First-principles data

crystal & system & functional & remark & ΔG(separated reactants → reactant complex) at 25 °C [kJ mol⁻¹] & ΔG_TS1 vs. isolated reactants (B–F bond making plus 2 H transfers, T = 25 °C) [kJ mol⁻¹] & Gibbs free energy of the intermediate (adduct) relative to the separated reactants at 25 °C [kJ mol⁻¹] & product-complex free energy at 25 °C, referenced to the free reactants [kJ mol⁻¹] \\
\hline
B-O bond-breaking reaction in wet etching of borosilicate glass (modeled as a B(OH)F-OSi(OH)3 cluster) by aqueous H2F3⁻ & 1 M etchant, 3 more waters treated explicitly, associative channel & ωB97M-V/SMD//B3LYP-D4 & this method missed its lab check & 11.9 & 24.9 & -24.2 & -20.3 \\